Simulation summary

With r²SCAN, we obtain for a neutral H interstitial in Sr (Im-3m) (32-atom cell) a largest host-atom relaxation distance of 0.220 angstrom.
With r²SCAN, we obtain for a cadmium atom occupying a magnesium lattice site (CdMg) in ordered Mg$_{0.2}$Hg$_{0.4}$Zn$_{0.4}$Se (#119) (1 in 5) a ΔE$_{sub}$ of 1.41 eV.
Calculations on an arsenic atom occupying a sulfur lattice site (AsS) (site 1 of 3) in Sn$_{2}$HfS$_{6}$ (#164) (1 in 24) with PET-OMat-S+D3(BJ) (machine-learned potential) yield a ΔE$_{sub}$ of 1.96 eV.
Calculations on a W$_{5}$Ta$_{4}$(101) slab (#139) (9.1 Å film) with r2SCAN+SOC yield a WF of 3.98 eV.
Calculations on a silver atom occupying a copper lattice site (AgCu) in CuRh$_{3}$ (#139) (10% Ag) with LDA yield an electronic density of states near the Fermi level (within about 0.4 eV) of 1.494 states/eV per atom.
With GGA-PBEsol, we obtain for Li$_{5}$NaO$_{6}$ (#155) a crystal density of 2.312 g/cm³, a mean NN distance of 1.777 angstrom, a unit-cell parameter a of 5.675 angstrom, a cell parameter along the c axis of 11.88 angstrom, a mean Li–neighbor distance (6 nearest neighbors) of 2.137 angstrom and a mean Na–neighbor distance (6 nearest neighbors) of 2.221 angstrom.
With PBEsol+U, we obtain for USrO$_{4}$ (#166) a theoretical E$_{g}$ of 2.69 eV.
With SevenNet-0 (machine-learned potential), we obtain for a neutral Sc vacancy in LaSc2O4 (Fd-3m) (56-atom cell, from the pure elements) an E$_{form}$ of -0.30 eV.